Simulation summary

gas-phase silylation MgCp2 + SiH4 → Mg(SiH3)Cp + CpH
functional: ωB97X-D3(BJ)
reacting Mg-C bond length in reactant 1: 2.32 Å
MBO of the reacting Mg–C bond in reactant 1: 1.33
q(Mg) (Hirshfeld, reactant 1): 0.49 e
d(H–Si) of the reacting bond in the second reactant: 1.48 Å
Mayer bond order (MBO) of the reactive H–Si bond in the second reactant: 0.96